Calculations on Y3Al3Ge2 (Cmcm) with r²SCAN yield an average volume of yttrium atoms by Bader partitioning of 17.4 Å³, an average volume of aluminum atoms by Bader partitioning of 18.4 Å³ and an average volume of germanium atoms by Bader partitioning of 32.2 Å³.
Calculations on NbCo (R-3m) with r²SCAN yield an average volume of niobium atoms by Bader partitioning of 15.0 Å³ and an average volume of cobalt atoms by Bader partitioning of 13.2 Å³.